DFT results

Calculations on SnMn2SeS2 (space group C2/m) with PET-OMat-S (machine-learned potential) (remark: not the ground state) yield a shear modulus (Hill average) of 24.16 GPa, a Young's modulus (Hill average) of 57.28 GPa, a Poisson's ratio (Hill average) of 0.185, a longitudinal speed of sound in a polycrystal of 3.442 km/s, a transverse speed of sound in a polycrystal of 2.139 km/s and an elastic Debye temperature of 260.9 K.